Calculated properties

At the r²SCAN level, the O-site N dopant in a-InGaZnO$_{4}$ (270 K/ps quench) (original O coordination: 1 Ga at 1.87 Å, 2 Zn at 2.03 and 2.05 Å, 1 In at 2.26 Å, electron chemical potential at the CBM, referred to half a molecule each of N$_{2}$ and O$_{2}$) (remark: a learned potential made the glass; not checked against measurements, and a related check on crystals missed; one site in one model) shows an E$_{f}$ (q = +1) of 5.24 eV and an E$_{f}$ (q = -1) of 3.46 eV.
At the r2SCAN+rVV10//rev-vdW-DF2 level, Al(CH3CH(CH2)CH3)3Cl adsorbed on Al-terminated Al3Ti(110) (remark: the same calculation in rev-vdW-DF2 missed its lab check) shows an energy of formation from Al(s), CH$_{4}$(g), HCl(g) and H$_{2}$(g) of 6.11 eV.
According to r2SCAN+rVV10//rev-vdW-DF2, the cyclo-C(CH$_{2}$CH$_{3}$)(O)CCCHCH adsorption structure on Ru(10$\bar{1}$5) (remark: the same calculation in rev-vdW-DF2 missed its lab check) has a formation energy relative to CH$_{4}$(g), H$_{2}$O(g) and H$_{2}$(g) of 6.58 eV.
According to r2SCAN+rVV10//rev-vdW-DF2, Mo(H$_{2}$O)(NH) adsorbed on the Mo/N-terminated (001) surface of β-Mo$_{2}$N (remark: the same calculation in rev-vdW-DF2 missed its lab check) has an energy of formation from Mo(s), NH$_{3}$(g), H$_{2}$O(g) and H$_{2}$(g) of -0.05 eV.
At the HISS level, N_O in amorphous In-Ga-Zn-O (In:Ga:Zn = 10:1:1) (site: O, original bonds: In 2.09/2.15/2.26/2.42 Å, Fermi level: CBM, reference states: ½N$_{2}$ and ½O$_{2}$) (remark: a learned potential made the glass; not checked against measurements, and a related check on crystals missed; one site in one model) shows an E$_{f}$ (q = -1) of 3.84 eV.
According to RPBE//rev-vdW-DF2, CH$_{3}$CH(CH$_{3}$)NCHCNC(CH$_{2}$)CH$_{3}$(ads) on NiSi$_{2}$(111) with Si termination (remark: the same calculation in rev-vdW-DF2 missed its lab check) has a formation energy relative to CH$_{4}$(g), NH$_{3}$(g) and H$_{2}$(g) of 10.26 eV.
At the r2SCAN+rVV10//rev-vdW-DF2 level, the CCHCHCHC adsorbate on the Al/Sc-terminated Al$_{3}$Sc(111) facet (remark: the same calculation in rev-vdW-DF2 missed its lab check) shows a formation energy relative to CH$_{4}$(g) and H$_{2}$(g) of 6.81 eV.
According to RPBE//rev-vdW-DF2, the CH$_{2}$C(O)CHC(CH$_{2}$)O adsorbate on Rh(111) (remark: the same calculation in rev-vdW-DF2 missed its lab check) has a formation energy relative to CH$_{4}$(g), H$_{2}$O(g) and H$_{2}$(g) of 7.13 eV.